DFT results

## initially bare rutile TiO2(110), after adsorbing 3.5 HCl per nm², removal of one surface atom as H2O(g), 1.15 nm² cell
rev-vdW-DF2//r²SCAN+rVV10 results
remark: not checked against measurements; a rebuilt layer, which a real surface needn't reach; an upper bound; sensitive to the slab's thickness
removal energy of the most easily removed site found, with surface species providing any ligands: 1.28 eV

## (101) face of low cristobalite (SiO2), starting from 4.9 F nm⁻², following replacement of 1.2 O nm⁻² at a ratio of 2 F per O, removal of one surface atom as SiF4(g), periodic surface cell, 1.63 nm² in area
rev-vdW-DF2//r²SCAN+rVV10 results
remark: not checked against measurements; an upper bound
removal energy of the most easily removed site found, with surface species providing any ligands: 1.99 eV

## copper (100) surface, bare before adsorption, with 1.0 × 10¹⁴ H atoms/cm² adsorbed, removal of one surface atom as Cu(g), periodic surface cell, 1.01 nm² in area
r²SCAN+rVV10 results
remark: not checked against measurements; an upper bound
removal energy of the most easily removed site found, with surface species providing any ligands: 4.65 eV

## initially bare GaAs(110), after adsorbing 1.5 Cl per nm², removal of one surface atom as GaCl(g), 1.35 nm² cell
HSE06//r²SCAN+rVV10 results
remark: not checked against measurements; an upper bound
removal energy of the most easily removed site found, with surface species providing any ligands: 2.25 eV

## In2O3(111) (bixbyite phase, hydroxylated, 3.4 μ-OH/nm²) + 2.3 adsorbed HCl/nm², removal of one surface atom as H2O(g), periodic surface cell, 1.78 nm² in area
RPBE//r²SCAN+rVV10 results
remark: not checked against measurements; a rebuilt layer, which a real surface needn't reach; an upper bound
removal energy of the most easily removed site found, with surface species providing any ligands: 0.33 eV

## 4H-SiC(0001), with one H on each top Si atom, after adsorbing 12.2 H per nm², removal of one surface atom as SiH4(g), periodic surface cell, 0.98 nm² in area
r²SCAN+rVV10 results
remark: not checked against measurements; a rebuilt layer, which a real surface needn't reach; an upper bound; on the hexagonally stacked one of this polytype's two terraces
removal energy of the most easily removed site found, with surface species providing any ligands: 2.70 eV

## HCl-adsorbed a-Al2O3 (7.2 HCl/nm², initially bare surface), removal of one surface atom as AlCl3(g), periodic surface cell, 1.11 nm² in area
r²SCAN+rVV10 results
remark: not checked against measurements; a rebuilt layer, which a real surface needn't reach; an upper bound; one patch of a glass that a learned potential made
removal energy of the most easily removed site found, with surface species providing any ligands: 2.20 eV

## O-adsorbed TiN(100) (θ = 8.4 O/nm², initially adsorbate-free surface), removal of one surface atom as NO(g), periodic surface cell, 0.71 nm² in area
r²SCAN+rVV10 results
remark: not checked against measurements; a rebuilt layer, which a real surface needn't reach; an upper bound; the slab may be too thin
removal energy of the most easily removed site found, with surface species providing any ligands: 5.25 eV

## otherwise clean (10-10) surface of wurtzite ZnO at an adsorbed hydrogen coverage of 6.0 atoms nm⁻², removal of one surface atom as H2O(g), periodic surface cell, 1.34 nm² in area
RPBE//r²SCAN+rVV10 results
remark: not checked against measurements; an upper bound
removal energy of the most easily removed site found, with surface species providing any ligands: 0.61 eV

## initially bare Pt(111), after adsorbing 3.7 Cl per nm², removal of one surface atom as PtCl2(g), 0.80 nm² cell
rev-vdW-DF2//r²SCAN+rVV10 results
remark: not checked against measurements; an upper bound
removal energy of the most easily removed site found, with surface species providing any ligands: 4.73 eV

## Si(111) bearing one H per top Si atom, following adsorption of 2.6 HCl per nm², removal of one surface atom as SiCl3(g), periodic surface cell, 1.15 nm² in area
r²SCAN+rVV10 results
remark: not checked against measurements; a rebuilt layer, which a real surface needn't reach; an upper bound
removal energy of the most easily removed site found, with surface species providing any ligands: 3.09 eV

## HF/m-HfO2(-111) at a coverage of 6.9 HF per nm², starting from the clean surface, removal of one surface atom as H2O(g), periodic surface cell, 1.31 nm² in area
r²SCAN+rVV10 results
remark: not checked against measurements; a rebuilt layer, which a real surface needn't reach; an upper bound
removal energy of the most easily removed site found, with surface species providing any ligands: 1.55 eV

## reconstructed clean β-Ga2O3(010) surface after adsorption of 15.3 HCl molecules per nm², removal of one surface atom as GaCl3(g), periodic surface cell, 1.37 nm² in area
r²SCAN+rVV10 results
remark: not checked against measurements; a rebuilt layer, which a real surface needn't reach; an upper bound
removal energy of the most easily removed site found, with surface species providing any ligands: 1.55 eV

## rearranged form of amorphous InGaZnO4 with OH, after replacing 1.7 OH per nm² by F, removal of one surface atom as ZnF2(g), 1.16 nm² cell
r²SCAN+rVV10 results
remark: not checked against measurements; an upper bound; one patch of a glass that a learned potential made
removal energy of the most easily removed site found, with surface species providing any ligands: 4.94 eV

## monolayer MoS2, after replacing 5.7 S per nm² by O, removal of one surface atom as SO2(g), 1.40 nm² cell
rev-vdW-DF2//r²SCAN+rVV10 results
remark: not checked against measurements; an upper bound
removal energy of the most easily removed site found, with surface species providing any ligands: 8.60 eV

## ruthenium (0001) surface, bare before adsorption, with 15.9 × 10¹⁴ Cl atoms/cm² adsorbed, removal of one surface atom as RuCl3(g), periodic surface cell, 0.76 nm² in area
rev-vdW-DF2//r²SCAN+rVV10 results
remark: not checked against measurements; a rebuilt layer, which a real surface needn't reach; an upper bound
removal energy of the most easily removed site found, with surface species providing any ligands: 1.44 eV